formula	case	theory	mean Ga bond length inside a domain [Å]	avg. Ga bond length, DW region [Å]	⟨d(Ga)⟩, saddle point of wall motion [Å]
the 180° domain wall on (31-40) in wurtzite GaN	an IDB* with a kink every 3½ cells, whose step moves those kinks, at -2% biaxial strain across the polar axis	r²SCAN+rVV10	1.924	1.916	1.914